DFT results

* trigonal In<sub>2</sub>AlSb<sub>2</sub>As(11-20) slab [P3m1], 4.4 Å film: PBEsol VBM depth below vacuum 5.05 eV